Relaxed structures from a DFT study of the reaction N-H* + GeF4 → N-GeF3* + HF (first ligand exchange) on β-Si3N4(0001) with 6.0 NH2 and 6.0 NH per nm²

They can include metastable forms, forms that only their symmetry keeps from distorting, and reference structures, such as a clean host or a free molecule. Many lattices were held, and may come from another functional. Learned potentials proposed many of the starting structures, and made any amorphous part.

A slab (3 F, 1 Ge, 44 H, 69 N and 45 Si atoms), relaxed in r2SCAN+rVV10 with the first 60 atoms held:
162
Lattice="13.1581 0 0 -6.5791 11.3953 0 0 0 25" pbc="T T F"
H 10.907 0.976 6
H 6.859 1.361 6
H 1.971 1.461 6
H 4.328 4.775 6
H 0.28 5.159 6
H 8.55 5.26 6
H -2.251 8.573 6
H 6.859 8.958 6
H 1.971 9.058 6
H 4.546 1.866 6.36
H -0.657 2.727 6.36
H 9.269 3.005 6.359
H -2.033 5.664 6.36
H 5.922 6.525 6.36
H 2.689 6.803 6.359
H 4.546 9.463 6.36
H -0.657 10.323 6.36
H -3.89 10.602 6.359
N 8.772 0 7.197
Si 10.487 0.212 7.197
Si 7.731 1.379 7.197
Si 1.52 2.207 7.197
N -0.203 2.392 7.197
N 4.609 2.426 7.197
N 8.752 2.779 7.197
N 2.193 3.798 7.197
Si 3.908 4.011 7.197
Si 1.152 5.177 7.197
Si 8.099 6.006 7.197
N -1.97 6.225 7.197
N 6.376 6.191 7.197
N 2.173 6.577 7.197
N -4.386 7.597 7.197
Si -2.672 7.809 7.197
Si 7.731 8.975 7.197
Si 1.52 9.804 7.197
N -0.203 9.989 7.197
N 4.609 10.023 7.197
N -4.406 10.375 7.197
N 4.386 0 8.649
N 10.985 1.02 8.649
N 1.97 1.372 8.649
N 6.783 1.406 8.649
Si 5.059 1.591 8.649
Si -1.152 2.42 8.649
Si 9.251 3.586 8.649
N -2.193 3.799 8.649
N 4.406 4.818 8.649
N 0.203 5.205 8.649
N 8.549 5.171 8.649
Si -1.52 5.389 8.649
Si 5.427 6.218 8.649
Si 2.672 7.384 8.649
N 4.386 7.597 8.649
N -2.173 8.617 8.649
N 1.97 8.969 8.649
N 6.782 9.003 8.649
Si 5.059 9.188 8.649
Si -1.152 10.017 8.649
Si -3.908 11.183 8.649
Si 10.492 0.202 10.102
Si 7.737 1.392 10.105
Si 1.505 2.208 10.101
N -0.22 2.392 10.093
N 4.621 2.414 10.095
N 8.76 2.791 10.094
N 2.193 3.799 10.13
Si 3.914 3.998 10.101
Si 1.158 5.189 10.102
Si 8.086 6.006 10.102
N -1.961 6.212 10.093
N 6.361 6.19 10.093
N 2.182 6.59 10.094
N -4.385 7.596 10.129
Si -2.665 7.797 10.101
Si 7.74 8.986 10.101
Si 1.503 9.805 10.097
N -0.22 9.988 10.093
N 4.616 10.01 10.095
N -4.399 10.39 10.094
N 2.192 11.393 10.137
Si -1.172 10.009 11.549
N 4.382 0.003 11.643
N 10.985 1.006 11.555
N 1.951 1.379 11.554
N 6.799 1.417 11.561
Si 5.079 1.588 11.558
Si -1.164 2.411 11.555
Si 9.246 3.6 11.557
N -2.194 3.8 11.645
N 4.41 4.804 11.554
N 0.216 5.227 11.556
N 8.53 5.173 11.555
Si -1.506 5.388 11.556
Si 5.421 6.206 11.554
Si 2.675 7.397 11.552
N 4.39 7.599 11.649
N -2.169 8.601 11.554
N 1.949 8.968 11.553
N 6.798 9.013 11.554
Si 5.081 9.186 11.552
Si -3.916 11.201 11.556
N -0.153 2.432 12.931
N 4.565 2.454 12.936
N 8.756 2.72 12.937
N 6.424 6.218 12.936
N -2.021 6.254 12.936
N 2.193 6.519 12.946
N -0.162 10.034 12.926
N 4.572 10.063 12.927
N -4.41 10.326 12.937
Si 10.485 0.239 13.028
Si 7.719 1.367 13.036
Si 1.539 2.212 13.018
Si 3.901 4.023 13.016
Si 1.143 5.159 13.019
Si 8.119 6.006 13.02
Si -2.684 7.828 13.02
Si 7.721 8.962 13.022
Si 1.524 9.826 12.989
N 2.196 3.802 13.176
N 8.769 7.598 13.18
N 2.198 11.39 13.211
H 4.151 1.822 13.623
H 9.51 2.678 13.625
H -0.494 3.108 13.616
H -2.441 5.621 13.618
H 2.994 6.389 13.572
H 6.083 6.898 13.616
H -3.654 10.282 13.623
H -0.497 10.718 13.607
H 4.317 9.432 13.679
H 1.823 7.883 14.289
N 10.928 1.155 14.416
N 6.718 1.285 14.428
N 2.1 1.382 14.423
N 4.332 4.944 14.414
N 0.143 5.102 14.422
N 8.682 5.175 14.423
N -2.242 8.736 14.419
N 1.961 8.894 14.394
N 6.723 8.889 14.431
H 11.911 1.372 14.515
H -0.537 5.84 14.543
H 1.79 0.429 14.558
H 6.047 2.022 14.588
H 8.378 4.221 14.565
H 5.313 5.15 14.551
H -1.265 8.953 14.554
H 6.117 9.668 14.649
H 10.548 0.81 15.288
H 7.158 0.967 15.281
H 2.042 1.914 15.281
H 3.895 4.639 15.274
H 0.631 4.903 15.286
H 8.645 5.708 15.281
H -2.677 8.433 15.281
H 7.205 8.574 15.264
Ge 2.348 9.466 16.003
F 3.977 10.001 16.201
F 1.464 10.825 16.585
F 2.153 8.24 17.184

A slab (3 F, 1 Ge, 44 H, 69 N and 45 Si atoms), relaxed in r2SCAN+rVV10 with the first 60 atoms held:
162
Lattice="13.1581 0 0 -6.5791 11.3953 0 0 0 25" pbc="T T F"
H 10.907 0.976 6
H 6.859 1.361 6
H 1.971 1.461 6
H 4.328 4.775 6
H 0.28 5.159 6
H 8.55 5.26 6
H -2.251 8.573 6
H 6.859 8.958 6
H 1.971 9.058 6
H 4.546 1.866 6.36
H -0.657 2.727 6.36
H 9.269 3.005 6.359
H -2.033 5.664 6.36
H 5.922 6.525 6.36
H 2.689 6.803 6.359
H 4.546 9.463 6.36
H -0.657 10.323 6.36
H -3.89 10.602 6.359
N 8.772 0 7.197
Si 10.487 0.212 7.197
Si 7.731 1.379 7.197
Si 1.52 2.207 7.197
N -0.203 2.392 7.197
N 4.609 2.426 7.197
N 8.752 2.779 7.197
N 2.193 3.798 7.197
Si 3.908 4.011 7.197
Si 1.152 5.177 7.197
Si 8.099 6.006 7.197
N -1.97 6.225 7.197
N 6.376 6.191 7.197
N 2.173 6.577 7.197
N -4.386 7.597 7.197
Si -2.672 7.809 7.197
Si 7.731 8.975 7.197
Si 1.52 9.804 7.197
N -0.203 9.989 7.197
N 4.609 10.023 7.197
N -4.406 10.375 7.197
N 4.386 0 8.649
N 10.985 1.02 8.649
N 1.97 1.372 8.649
N 6.783 1.406 8.649
Si 5.059 1.591 8.649
Si -1.152 2.42 8.649
Si 9.251 3.586 8.649
N -2.193 3.799 8.649
N 4.406 4.818 8.649
N 0.203 5.205 8.649
N 8.549 5.171 8.649
Si -1.52 5.389 8.649
Si 5.427 6.218 8.649
Si 2.672 7.384 8.649
N 4.386 7.597 8.649
N -2.173 8.617 8.649
N 1.97 8.969 8.649
N 6.782 9.003 8.649
Si 5.059 9.188 8.649
Si -1.152 10.017 8.649
Si -3.908 11.183 8.649
Si 10.493 0.202 10.103
Si 7.738 1.392 10.104
Si 1.504 2.208 10.102
N -0.22 2.391 10.094
N 4.62 2.414 10.094
N 8.761 2.792 10.094
N 2.192 3.799 10.13
Si 3.914 3.998 10.101
Si 1.158 5.188 10.102
Si 8.087 6.007 10.102
N -1.961 6.212 10.093
N 6.362 6.19 10.092
N 2.183 6.589 10.093
N -4.385 7.597 10.13
Si -2.664 7.798 10.102
Si 7.74 8.987 10.101
Si 1.503 9.805 10.095
N -0.22 9.988 10.094
N 4.616 10.01 10.094
N -4.399 10.39 10.094
N 2.192 11.394 10.137
Si 2.676 7.394 11.549
N 1.95 8.966 11.549
N 4.384 0.003 11.645
N 10.986 1.003 11.558
N 1.951 1.378 11.555
N 6.798 1.42 11.559
Si 5.078 1.588 11.556
Si -1.165 2.409 11.557
Si 9.247 3.602 11.557
N -2.193 3.8 11.646
N 4.409 4.804 11.553
N 0.216 5.228 11.557
N 8.531 5.174 11.555
Si -1.507 5.388 11.557
Si 5.421 6.205 11.554
N 4.391 7.598 11.647
N -2.167 8.6 11.556
N 6.796 9.016 11.554
Si 5.079 9.186 11.553
Si -1.169 10.008 11.553
Si -3.914 11.201 11.556
N -0.155 2.429 12.933
N 4.56 2.454 12.933
N 8.757 2.722 12.936
N 6.425 6.219 12.935
N -2.019 6.255 12.937
N 2.196 6.518 12.945
N -0.159 10.029 12.933
N 4.559 10.055 12.929
N -4.408 10.325 12.936
Si 10.481 0.236 13.031
Si 7.718 1.372 13.034
Si 1.538 2.212 13.019
Si 3.899 4.024 13.015
Si 1.142 5.16 13.02
Si 8.12 6.007 13.02
Si -2.682 7.828 13.023
Si 7.723 8.962 13.019
Si 1.53 9.825 12.984
N 2.194 3.803 13.176
N -4.387 7.598 13.18
N 2.19 11.394 13.208
H 4.144 1.822 13.619
H 9.509 2.681 13.627
H -0.498 3.102 13.62
H -2.44 5.621 13.619
H 3.001 6.38 13.566
H 6.084 6.897 13.617
H -3.65 10.277 13.619
H -0.491 10.723 13.606
H 4.236 9.419 13.653
H 1.877 7.882 14.245
N 10.923 1.138 14.426
N 6.709 1.303 14.419
N 2.102 1.382 14.422
N 4.33 4.944 14.412
N 0.144 5.107 14.424
N 8.682 5.175 14.423
N -2.249 8.739 14.422
N 2.03 8.892 14.375
N 6.722 8.893 14.427
H 11.902 1.361 14.539
H -0.537 5.844 14.545
H 1.796 0.428 14.557
H 6.029 2.033 14.569
H 8.375 4.223 14.567
H 5.31 5.153 14.552
H -1.281 8.988 14.566
H 6.105 9.674 14.607
H 10.52 0.792 15.289
H 7.098 0.95 15.282
H 2.049 1.913 15.282
H 3.888 4.647 15.272
H 0.633 4.91 15.288
H 8.646 5.71 15.281
H -2.691 8.455 15.286
H 7.218 8.627 15.269
Ge 1.923 9.45 16.038
F 0.506 10.337 16.462
F 3.178 10.528 16.513
F 1.995 8.151 17.154

A slab (3 F, 1 Ge, 44 H, 69 N and 45 Si atoms), relaxed in r2SCAN+rVV10 with the first 60 atoms held:
162
Lattice="13.1581 0 0 -6.5791 11.3953 0 0 0 25" pbc="T T F"
H 10.907 0.976 6
H 6.859 1.361 6
H 1.971 1.461 6
H 4.328 4.775 6
H 0.28 5.159 6
H 8.55 5.26 6
H -2.251 8.573 6
H 6.859 8.958 6
H 1.971 9.058 6
H 4.546 1.866 6.36
H -0.657 2.727 6.36
H 9.268 3.005 6.359
H -2.033 5.664 6.36
H 5.922 6.525 6.36
H 2.69 6.803 6.359
H 4.546 9.463 6.36
H -0.657 10.323 6.36
H -3.89 10.602 6.359
N 8.772 0 7.197
Si 10.487 0.212 7.197
Si 7.731 1.378 7.197
Si 1.52 2.207 7.197
N -0.203 2.392 7.197
N 4.609 2.426 7.197
N 8.752 2.779 7.197
N 2.193 3.798 7.197
Si 3.908 4.011 7.197
Si 1.152 5.177 7.197
Si 8.099 6.006 7.197
N -1.97 6.225 7.197
N 6.376 6.19 7.197
N 2.173 6.577 7.197
N -4.386 7.597 7.197
Si -2.672 7.809 7.197
Si 7.731 8.975 7.197
Si 1.52 9.804 7.197
N -0.203 9.989 7.197
N 4.609 10.023 7.197
N -4.406 10.375 7.197
N 4.386 0 8.649
N 10.985 1.02 8.649
N 1.97 1.372 8.649
N 6.782 1.406 8.649
Si 5.059 1.591 8.649
Si -1.152 2.42 8.649
Si 9.251 3.586 8.649
N -2.193 3.798 8.649
N 4.406 4.818 8.649
N 0.203 5.205 8.649
N 8.549 5.171 8.649
Si -1.52 5.39 8.649
Si 5.427 6.218 8.649
Si 2.672 7.384 8.649
N 4.386 7.597 8.649
N -2.173 8.617 8.649
N 1.97 8.969 8.649
N 6.782 9.003 8.649
Si 5.059 9.188 8.649
Si -1.152 10.017 8.649
Si -3.908 11.183 8.649
Si 10.492 0.202 10.103
Si 7.737 1.392 10.105
Si 1.505 2.208 10.102
N -0.22 2.392 10.094
N 4.621 2.414 10.095
N 8.76 2.792 10.094
N 2.192 3.799 10.13
Si 3.914 3.998 10.101
Si 1.158 5.189 10.102
Si 8.086 6.006 10.102
N -1.961 6.212 10.094
N 6.361 6.19 10.093
N 2.183 6.59 10.094
N -4.385 7.597 10.13
Si -2.665 7.797 10.102
Si 7.74 8.987 10.102
Si 1.503 9.805 10.097
N -0.22 9.988 10.094
N 4.616 10.01 10.095
N -4.399 10.39 10.094
N 2.192 11.393 10.137
N 4.383 0.003 11.645
N 10.985 1.006 11.555
N 1.952 1.379 11.555
N 6.799 1.416 11.561
Si 5.079 1.587 11.558
Si -1.164 2.411 11.555
Si 9.245 3.6 11.558
N -2.194 3.8 11.646
N 4.41 4.804 11.554
N 0.215 5.227 11.557
N 8.531 5.174 11.556
Si -1.507 5.388 11.557
Si 5.421 6.206 11.555
Si 2.675 7.397 11.552
N 4.39 7.599 11.65
N -2.169 8.601 11.555
N 1.949 8.968 11.552
N 6.797 9.013 11.554
Si 5.081 9.186 11.553
Si -1.171 10.008 11.551
Si -3.915 11.201 11.556
N -0.153 2.432 12.93
N 4.565 2.455 12.937
N 8.755 2.721 12.937
N 6.424 6.217 12.936
N -2.02 6.254 12.936
N 2.193 6.519 12.945
N -0.16 10.03 12.929
N 4.57 10.062 12.927
N -4.41 10.326 12.937
Si 10.485 0.239 13.028
Si 7.719 1.368 13.036
Si 1.539 2.212 13.018
Si 3.901 4.023 13.016
Si 1.143 5.158 13.019
Si 8.119 6.006 13.021
Si -2.684 7.827 13.021
Si 7.721 8.963 13.023
Si 1.527 9.826 12.989
N 2.196 3.802 13.176
N 8.769 7.598 13.181
N 2.198 11.391 13.211
H 4.153 1.822 13.624
H 9.508 2.681 13.627
H -0.495 3.107 13.616
H -2.439 5.62 13.619
H 2.995 6.386 13.57
H 6.082 6.896 13.618
H -3.654 10.282 13.623
H -0.495 10.716 13.609
H 4.296 9.429 13.671
H 1.838 7.881 14.281
N 10.929 1.154 14.417
N 6.718 1.286 14.428
N 2.1 1.383 14.423
N 4.331 4.944 14.415
N 0.145 5.102 14.423
N 8.682 5.176 14.424
N -2.244 8.735 14.42
N 1.98 8.892 14.389
N 6.722 8.891 14.431
H 11.912 1.369 14.516
H -0.534 5.841 14.548
H 1.789 0.431 14.562
H 6.048 2.022 14.593
H 8.375 4.224 14.57
H 5.311 5.147 14.557
H -1.266 8.952 14.559
H 6.112 9.67 14.64
H 10.552 0.802 15.288
H 7.151 0.955 15.281
H 2.045 1.917 15.281
H 3.886 4.643 15.273
H 0.632 4.899 15.286
H 8.651 5.712 15.281
H -2.683 8.438 15.281
H 7.204 8.586 15.267
Ge 2.318 9.458 16.012
F 3.92 10.049 16.254
F 1.369 10.773 16.591
F 2.141 8.208 17.171

A slab (3 F, 1 Ge, 44 H, 69 N and 45 Si atoms), relaxed in r2SCAN+rVV10 with the first 60 atoms held:
162
Lattice="13.1581 0 0 -6.5791 11.3953 0 0 0 25" pbc="T T F"
H 10.907 0.976 6
H 6.859 1.361 6
H 1.971 1.461 6
H 4.328 4.775 6
H 0.28 5.159 6
H 8.55 5.26 6
H -2.251 8.573 6
H 6.859 8.958 6
H 1.971 9.058 6
H 4.546 1.866 6.36
H -0.657 2.727 6.36
H 9.269 3.005 6.359
H -2.033 5.664 6.36
H 5.922 6.525 6.36
H 2.689 6.803 6.359
H 4.546 9.463 6.36
H -0.657 10.323 6.36
H -3.89 10.602 6.359
N 8.772 0 7.197
Si 10.487 0.212 7.197
Si 7.731 1.379 7.197
Si 1.52 2.207 7.197
N -0.203 2.392 7.197
N 4.609 2.426 7.197
N 8.752 2.779 7.197
N 2.193 3.798 7.197
Si 3.908 4.011 7.197
Si 1.152 5.177 7.197
Si 8.099 6.006 7.197
N -1.97 6.225 7.197
N 6.376 6.191 7.197
N 2.173 6.577 7.197
N -4.386 7.597 7.197
Si -2.672 7.809 7.197
Si 7.731 8.975 7.197
Si 1.52 9.804 7.197
N -0.203 9.989 7.197
N 4.609 10.023 7.197
N -4.406 10.375 7.197
N 4.386 0 8.649
N 10.985 1.02 8.649
N 1.97 1.372 8.649
N 6.783 1.406 8.649
Si 5.059 1.591 8.649
Si -1.152 2.42 8.649
Si 9.251 3.586 8.649
N -2.193 3.799 8.649
N 4.406 4.818 8.649
N 0.203 5.205 8.649
N 8.549 5.171 8.649
Si -1.52 5.389 8.649
Si 5.427 6.218 8.649
Si 2.672 7.384 8.649
N 4.386 7.597 8.649
N -2.173 8.617 8.649
N 1.97 8.969 8.649
N 6.782 9.003 8.649
Si 5.059 9.188 8.649
Si -1.152 10.017 8.649
Si -3.908 11.183 8.649
Si 10.493 0.202 10.103
Si 7.738 1.392 10.104
Si 1.505 2.208 10.102
N -0.22 2.392 10.094
N 4.618 2.414 10.094
N 8.761 2.792 10.094
N 2.192 3.799 10.129
Si 3.913 3.998 10.101
Si 1.158 5.188 10.102
Si 8.087 6.007 10.102
N -1.961 6.213 10.094
N 6.362 6.19 10.093
N 2.183 6.588 10.093
N -4.385 7.598 10.129
Si -2.664 7.798 10.103
Si 7.74 8.988 10.101
Si 1.504 9.806 10.095
N -0.22 9.989 10.094
N 4.615 10.01 10.094
N -4.399 10.39 10.094
N 2.192 11.394 10.134
Si 2.677 7.394 11.549
N 1.95 8.965 11.549
N 4.383 0.003 11.644
N 10.988 1.003 11.558
N 1.951 1.379 11.555
N 6.796 1.423 11.558
Si 5.076 1.589 11.556
Si -1.164 2.409 11.557
Si 9.249 3.604 11.556
N -2.191 3.801 11.646
N 4.41 4.802 11.554
N 0.217 5.229 11.557
N 8.533 5.175 11.554
Si -1.505 5.39 11.557
Si 5.422 6.204 11.555
N 4.391 7.596 11.647
N -2.168 8.601 11.556
N 6.795 9.016 11.554
Si 5.078 9.185 11.553
Si -1.17 10.008 11.553
Si -3.915 11.201 11.556
N -0.157 2.423 12.936
N 4.564 2.452 12.939
N 8.759 2.726 12.935
N 6.426 6.218 12.936
N -2.016 6.257 12.937
N 2.196 6.522 12.948
N -0.161 10.029 12.932
N 4.556 10.052 12.929
N -4.408 10.326 12.936
Si 10.48 0.234 13.028
Si 7.72 1.375 13.027
Si 1.536 2.211 13.02
Si 3.9 4.022 13.017
Si 1.143 5.161 13.021
Si 8.121 6.008 13.02
Si -2.681 7.83 13.025
Si 7.724 8.962 13.019
Si 1.528 9.831 12.98
N 8.769 0.003 13.186
N 2.194 3.803 13.175
N -4.387 7.599 13.178
H 4.141 1.819 13.62
H 9.511 2.684 13.625
H -0.503 3.09 13.627
H -2.434 5.624 13.622
H 3.004 6.378 13.564
H 6.087 6.898 13.618
H 4.215 9.418 13.647
H -3.649 10.276 13.618
H -0.496 10.713 13.615
H 1.895 7.899 14.234
N 10.91 1.12 14.436
N 6.726 1.295 14.429
N 2.104 1.384 14.422
N 4.327 4.944 14.413
N 0.146 5.107 14.425
N 8.686 5.178 14.422
N -2.26 8.739 14.425
N 2.035 8.91 14.381
N 6.721 8.898 14.425
H 1.801 0.43 14.563
H 11.887 1.331 14.585
H 6.041 2.024 14.569
H 8.378 4.227 14.57
H 5.305 5.154 14.562
H -0.533 5.845 14.553
H -1.3 8.999 14.601
H 6.091 9.674 14.58
H 10.458 0.802 15.285
H 7.199 1.056 15.292
H 2.062 1.918 15.281
H 3.87 4.668 15.272
H 0.632 4.896 15.287
H 8.654 5.716 15.279
H -2.724 8.469 15.282
H 7.216 8.662 15.276
Ge 1.722 9.439 16.032
F 0.101 9.887 16.415
F 2.607 10.837 16.508
F 2.116 8.225 17.176
